DFT results

crystal; space group; method; remark; energy relative to the composition-weighted average of In2Hf2O7 and In2Si2O7 in their C2/m forms [meV/atom]
HfIn2SiO7; Cm, no. 8; vdW-DF3-opt1; doubtful: the cell and its end members may not have kept one structure; 0.583